| Compound | Symmetry | System | Functional | Dopant formation energy at mid-gap [eV] |
|---|---|---|---|---|
| CaO3 | Aea2 | K on Ca's site | the study of a defect (r2SCAN, against HSE06's band edges, with one trapped carrier's self-interaction removed) | -0.42 |